First-principles data

crystal & system & theory & remark & Bader charge of the Hf atom [e] & overall QTAIM (Bader) charge of the ligands [e] & outward atomic displacement of Hf [Å] & shortest bond length between the Hf atom and the surface [Å] & number of surface atoms still bonded to the Hf atom \\
\hline
chlorinated monoclinic HfO2(-111), with 9.2 Cl per nm² & top Hf atom (originally bonded to 4 O and 3 Cl) carrying 2 N2H4, 1.31 nm² cell & r2SCAN+rVV10 & includes the strain of a crowded layer & 2.49 & 0.25 & 3.63 & 2.54 & 3 \\